Calculated properties

## regular As–As bond with a single additional O atom, near the Al2O3/As-terminated GaAs(001) interface, at a depth of 1.0 Å in GaAs, measured from interface 1 between its upper As-terminated (001) face and Al2O3
hybrid DFT (HSE06) results
remark: one site in one model; the defect moves or rebonds away from this site; this method missed its lab check
75As isotropic hyperfine interaction at the main spin-bearing atom, charge state +1: 86.4 MHz

## a Ga vacancy near the interface of HfO2 on GaAs(110), 3.3 Å into the GaAs from interface 2, the lower (110) face of GaAs against HfO2, at a site bonded to 4 As
hybrid DFT (HSE06) results
remark: one site in one model; this method missed its lab check
75As isotropic hyperfine interaction at the main spin-bearing atom, charge state 0: 284.7 MHz